| compound | space group | functional | result |
|---|---|---|---|
| MgRb4P2 | R-3m, no. 166 | GGA-PBEsol | elastic Debye temperature 158.7 K |
| W2BaSe6 | C2/m, no. 12 | GGA-PBEsol | elastic Debye temperature 165.9 K |
| NbTaHfC2 | Imm2, no. 44 | HSE06 | elastic Debye temperature 497.3 K |
| AgGaO2 | C2/m | GGA-PBEsol | elastic Debye temperature 379.7 K; elastic constant C11 245.7 GPa; elastic constant C12 90.65 GPa; elastic constant C13 85.14 GPa; elastic constant C33 441.2 GPa; elastic constant C44 15.62 GPa |
| SrLuCuS3 | Cmcm | r²SCAN | elastic Debye temperature 249.1 K |
| SnTiZnMgO6 | R3, no. 146 | rigid-ion Morse (force field) | elastic Debye temperature 536.0 K |
| Sc2TiGa | P4/mmm | HSEsol | elastic Debye temperature 428.0 K |